Crystal & Symmetry & System & Method & Remark & Result \\
\hline
ZnB2CrO6 & R-3, rhombohedral & neutral chromium vacancy, 40 atoms per supercell & r²SCAN & - & average DOS within approximately ±0.4 eV of the Fermi level 0.264 states/eV per atom; spin polarization near E$_{F}$ 96.63 %; net spin magnetic moment per cell 2 Bohr magnetons; maximum site-projected spin moment 1.714 Bohr magnetons \\
ordered LaLuTeSe$_{0.5}$S$_{0.5}$ & P2/m, No. 10 & - & HSEsol & - & average DOS within approximately ±0.4 eV of the Fermi level 0.330 states/eV per atom; alloy formation enthalpy from the P2/m parent compounds La$_{4}$Te$_{2}$SeS and Lu$_{4}$Te$_{2}$SeS 65.87 meV/atom \\
HfTa$_{3}$C$_{2}$ & P6$_{3}$/mmc, No. 194 & neutral Ta interstitial ($\mathrm{Ta_{i}}$), 48-atom supercell & GGA-PBEsol & - & average DOS within approximately ±0.4 eV of the Fermi level 0.532 states/eV per atom \\
Y$_{2}$Pt$_{2}$Bi & P4/mbm, No. 127 & neutral Y on the Pt site ($\mathrm{Y_{Pt}}$), 30-atom supercell & HSE & doubtful & average DOS within approximately ±0.4 eV of the Fermi level 0.378 states/eV per atom \\
WAl$_{5}$ & P6$_{3}$22 & Bi-on-Al substitution (site 3 of 3), 1 in 30 & HISS & - & average DOS within approximately ±0.4 eV of the Fermi level 0.178 states/eV per atom \\
hexagonal Ta$_{2}$N & P$\bar{3}$1m, No. 162 & F dopant on a N site ($\mathrm{F_{N}}$) (site 1 of 2), substituted fraction x = 1/9 & r²SCAN & - & average DOS within approximately ±0.4 eV of the Fermi level 0.426 states/eV per atom \\
Zr$_{2}$Co$_{3}$Si$_{4}$ & P2$_{1}$/c, No. 14 & - & HSE & - & average DOS within approximately ±0.4 eV of the Fermi level 0.347 states/eV per atom \\
ScPd5Si & P4/mmm & neutral Pd vacancy (12-fold site), 28-atom cell & r²SCAN & - & average DOS within approximately ±0.4 eV of the Fermi level 0.203 states/eV per atom \\
L12 Ni$_{3}$Ge & - & Si dopant on a Ni site ($\mathrm{Si_{Ni}}$), substituted fraction x = 1/24 & r2SCAN+rVV10+SOC & - & average DOS within approximately ±0.4 eV of the Fermi level 0.559 states/eV per atom \\
Sr$_{2}$Pd$_{3}$Ge & R$\bar{3}$m, No. 166 & neutral Ge monovacancy ($\mathrm{V_{Ge}}$), 24-atom supercell & GGA-PBEsol & - & average DOS within approximately ±0.4 eV of the Fermi level 0.415 states/eV per atom \\
CmPd$_{3}$ & Pm$\bar{3}$m, No. 221 & - & HSE & doubtful & average DOS within approximately ±0.4 eV of the Fermi level 0.253 states/eV per atom \\
HfZrPtTe$_{6}$ & P3m1, No. 156 & neutral Te monovacancy ($\mathrm{V_{Te}}$) (site 3 of 6), 36-atom supercell & HSE06+D3(BJ) & doubtful: the average over energy may be far from the value at the Fermi level itself, and can even change the other way & average DOS within approximately ±0.4 eV of the Fermi level 0.203 states/eV per atom \\
Sc$_{6}$Al$_{2}$O & Fm$\bar{3}$m, No. 225 & - & GGA-PBEsol & - & average DOS within approximately ±0.4 eV of the Fermi level 0.932 states/eV per atom \\
ordered TiPtS$_{1.5}$Se$_{2.5}$ & Pm, No. 6 & neutral Pt monovacancy ($\mathrm{V_{Pt}}$) (site 2 of 2), 24-atom supercell & BEEF-vdW & - & average DOS within approximately ±0.4 eV of the Fermi level 0.369 states/eV per atom \\
BaZn$_{2}$Sb$_{2}$ & I4/mmm, No. 139 & Te dopant on a Sb site ($\mathrm{Te_{Sb}}$), substituted fraction x = 1/10 & GGA-PBEsol & - & average DOS within approximately ±0.4 eV of the Fermi level 0.165 states/eV per atom \\
TaNb$_{4}$VC$_{3}$ & P3m1, No. 156 & N dopant on a C site ($\mathrm{N_{C}}$) (next to 3 Nb and 3 V), substituted fraction x = 1/12 & HSE & - & average DOS within approximately ±0.4 eV of the Fermi level 0.287 states/eV per atom \\
GdCd$_{2}$ & P6/mmm, No. 191 & Lu dopant on a Gd site ($\mathrm{Lu_{Gd}}$), Lu doping level: 25% & HSE & - & average DOS within approximately ±0.4 eV of the Fermi level 0.501 states/eV per atom; spin polarization near E$_{F}$ 16.42 %; net spin magnetic moment per cell 23.38 Bohr magnetons; maximum site-projected spin moment 7.469 Bohr magnetons \\
La$_{2}$Pd$_{4}$CuGa$_{3}$ & P$\bar{4}$m2, No. 115 & neutral Pd monovacancy ($\mathrm{V_{Pd}}$) (site 3 of 3), 30-atom supercell & GGA-PBEsol & - & average DOS within approximately ±0.4 eV of the Fermi level 0.650 states/eV per atom \\
SrPd$_{4}$In$_{6}$ & I$\bar{4}$2m, No. 121 & Zn dopant on a Pd site ($\mathrm{Zn_{Pd}}$), substituted fraction x = 1/12 & r²SCAN & - & average DOS within approximately ±0.4 eV of the Fermi level 0.382 states/eV per atom \\
Ti$_{6}$Si$_{2}$C & P$\bar{6}$2m, No. 189 & - & r²SCAN & - & average DOS within approximately ±0.4 eV of the Fermi level 0.469 states/eV per atom; alloy formation enthalpy from the P$\bar{6}$2m parent compounds Ti$_{2}$Si and Ti$_{2}$C -75.14 meV/atom \\
Ni$_{2}$Cu$_{4}$Al & R3m, No. 160 & - & DFT-LDA & - & average DOS within approximately ±0.4 eV of the Fermi level 0.717 states/eV per atom; spin polarization near E$_{F}$ -9.09 %; maximum site-projected spin moment 0.187 Bohr magnetons \\
ordered Hf$_{1.5}$Zr$_{0.5}$Mn & P4/mmm, No. 123 & neutral Hf monovacancy ($\mathrm{V_{Hf}}$) (4-fold site), 24-atom supercell & DFT-LDA & - & average DOS within approximately ±0.4 eV of the Fermi level 1.399 states/eV per atom; spin polarization near E$_{F}$ -19.04 %; net spin magnetic moment per cell 3.869 Bohr magnetons; maximum site-projected spin moment 0.805 Bohr magnetons \\
TiAl$_{2}$ & Cmmm, No. 65 & Ru dopant on an Al site ($\mathrm{Ru_{Al}}$) (site 1 of 3), Ru doping level: 4.17% & optB88-vdW & - & average DOS within approximately ±0.4 eV of the Fermi level 0.564 states/eV per atom \\
Mg2Pd2Pt4B & I4/mmm & - & HSE & - & average DOS within approximately ±0.4 eV of the Fermi level 0.300 states/eV per atom \\